Simulation summary

Q: What does r²SCAN give for an N dangling bond back-bonded to two Si with H added, near the interface of Si3N4 with the polar faces of Al0.25Ga0.75N (5.3 Å into amorphous Si3N4 from interface 1 (metal-polar Al0.25Ga0.75N(0001)/Si3N4)) (remark: one site in one model; shallow levels aren't counted; a lower structure may be missing; a form with H as a separate proton is probably lower)?
A: The stable charge across the gap of Al0.25Ga0.75N is 0.00 e.

Q: What does HSE06 give for a Ga dangling bond (backed by three N) with Mg in place of the Ga near the interface of Al2O3 on Al0.25Ga0.75N(0001) (0.8 Å inside Al0.25Ga0.75N from interface 1, Al2O3/Al0.25Ga0.75N on the (0001) Ga face) (remark: one site in one model; shallow levels aren't counted)?
A: The stable charge across the gap of Al0.25Ga0.75N is 0.00 e.